First-principles data

When Na5AgF6 (P2/m) (+0.8% uniaxial strain along [100]) is calculated with GGA-PBE (remark: doubtful), the hole mass (harmonic mean over directions) is 9.323 m_e.
When ZnSnO2 (P4mm) (pressure: 1 GPa) is calculated with LDA, the hole mass (harmonic mean over directions) is 0.690 m_e.